PbSiGe<sub>2</sub> (space group C2/m) (+3% uniaxial strain along [010]) was studied in LDA, where its frequency of the lowest Γ-point optical mode (negative values denote imaginary frequencies) equals 38.20 1/cm.
rock-salt CdS (space group Fm-3m) (+1% biaxial strain in the (110) plane, other dimensions held) was studied in r²SCAN, where its frequency of the lowest Γ-point optical mode (negative values denote imaginary frequencies) equals 118.2 1/cm.
TiSn2Se6 (space group C2/m) (on the lattice of ZrSn2Se6) was studied in r2SCAN+rVV10, where its frequency of the lowest Γ-point optical mode (negative values denote imaginary frequencies) equals -106.6 1/cm.
rhombohedral Bi<sub>2</sub>Te<sub>3</sub> (space group R-3m) (+3% uniaxial strain along [11-20], other dimensions held) was studied in SevenNet-l3i5+D3(BJ) (machine-learned potential), where its frequency of the lowest Γ-point optical mode (negative values denote imaginary frequencies) equals 34.77 1/cm.